First-principles data

RPBE on rescaled rev-vdW-DF2 geometries gives N in place of one Mo atom 4.6 Å below the Mo/Si-terminated tetragonal MoSi2(110) surface (N relaxes off the site) (remark: the same calculation in rev-vdW-DF2 missed its lab check on pure metals) a substitutional impurity formation energy (μ_N set by gaseous NH$_{3}$ minus 3/2 H$_{2}$, μ_Mo by bulk solid Mo) of 5.41 eV. ωB97M-V predicts that the gas-phase reaction Ir(C5Me5)(C2H4)2 + NH3 → Ir(NH2)(C2H4)2 + C5Me5H (remark: not checked against measurements; the saddle lies below the separated products; the barrier from the reactants' complex may be much higher) has a one-step activation enthalpy at 298 K relative to the separated reactants of 209.7 kJ mol⁻¹, an activation Gibbs energy ΔG‡ at 298 K and 1 bar for a single step, with separated reactants as the zero of energy of 261 kJ mol⁻¹, an activation Gibbs energy ΔG‡ at 500 K and 1 bar for a single step, with separated reactants as the zero of energy of 296 kJ mol⁻¹, an activation Gibbs energy ΔG‡ at 700 K and 1 bar for a single step, with separated reactants as the zero of energy of 331 kJ mol⁻¹ and a S(TS) − ΣS(separated reactants) at 298 K and 1 bar, one step of -171 J/(mol K).